DFT results

- W₄Zn₃MgO₁₆ in P2, Se incorporated on the O sublattice (site 8 of 8), 1 of 32 replaced: LDA (remark: doubtful: it includes the strain energy of another functional's geometry) substitution energy 5.55 eV
- zinc-blende ZnS in F-43m, Bi substituting for S, 1 in 16: SCAN calculated largest E_g near the Fermi energy 1.604 eV, calculated E_LUMO − E_HOMO 0.000 eV; vs experiment: undoped ZnS (β, F-43m): band gap 3.6 eV (0 K)